Compound	Functional	Remark	Theoretical bandgap energy with band tails included [eV]
amorphous Si92Ti8 oxide	r²SCAN	a learned potential made the glass	3.82
non-crystalline silicon magnesium oxynitride (Mg/(Si+Mg) = 0.22, N/(N+O) = 0.32)	r²SCAN	a learned potential made the glass	3.40
non-crystalline Mg0.57Si0.43O1.43	HSE06	a learned potential made the glass	5.37
non-crystalline La0.5Si0.3Al0.2O1.65	HSE06	a learned potential made the glass	5.57
non-crystalline Si0.6Al0.28La0.12O1.8	r²SCAN	a learned potential made the glass	4.48
non-crystalline silicon oxynitride (N/(N+O) = 0.23)	HSE06	a learned potential made the glass	4.68
non-crystalline Si0.64La0.36O1.82	HSE06	a learned potential made the glass	5.87
non-crystalline Al0.54Si0.37Ta0.09O1.775	HSE06	a learned potential made the glass	5.12
amorphous Ta36Al35La29 oxide	HSE06	a learned potential made the glass	5.26
non-crystalline magnesium silicon oxynitride (Si/(Mg+Si) = 0.37, N/(N+O) = 0.08)	HSE06	a learned potential made the glass	4.48
non-crystalline Si0.68Al0.25Y0.07O1.84	HSE06	a learned potential made the glass	5.76
non-crystalline La0.5Si0.5O1.75	HSE06	a learned potential made the glass	5.65
non-crystalline Si0.59Al0.35Ti0.06O1.825	HSE06	a learned potential made the glass	4.59
amorphous Si55Ta45 oxynitride with 39% N	HSE06	a learned potential made the glass	3.11
non-crystalline Si0.75La0.25O1.875	HSE06	a learned potential made the glass	5.77
amorphous Al42La37Si21 oxide	HSE06	a learned potential made the glass	5.48
non-crystalline Si0.72Al0.17Sc0.11O1.86	HSE06	a learned potential made the glass	5.98
amorphous Al55Y31Si14 oxide	HSE06	a learned potential made the glass	5.33
non-crystalline silicon tantalum oxynitride (Ta/(Si+Ta) = 0.19, N/(N+O) = 0.28)	HSE06	a learned potential made the glass	3.55
non-crystalline Al0.55La0.31Si0.14O1.57	HSE06	a learned potential made the glass	5.56
non-crystalline silicon aluminum titanium oxynitride (Al/(Si+Al+Ti) = 0.3, Ti/(Si+Al+Ti) = 0.06, N/(N+O) = 0.07)	HSE06	a learned potential made the glass	3.79
non-crystalline silicon strontium oxynitride (Sr/(Si+Sr) = 0.49, N/(N+O) = 0.17)	HSE06	a learned potential made the glass	4.18
non-crystalline aluminum silicon oxynitride (Si/(Al+Si) = 0.49, N/(N+O) = 0.11)	HSE06	a learned potential made the glass	4.44